DFT results

bare Al(111), ordered monolayer of the carboxylic acid C13H10O2 (R-COOH → RCOO* + ½ H2, R = biphenyl-4-yl), 3.63 molecules per nm², 1 per cell by optB88-vdW on rev-vdW-DF2 geometries (remark: this kind of calculation missed its lab check; such changes were mostly too negative; noisy by about 0.05 eV; a thicker slab binds a little more weakly) -> Φ_coated − Φ_uncoated -1.19 eV